First-principles data

Formula; Case; Functional; Defect formation energy (no ionic relaxation) [eV]; net magnetic moment change Δμ [μB]
L10 NbIr; neutral iridium vacancy (VIr), Ir-rich; r2SCAN; 3.45; 0.0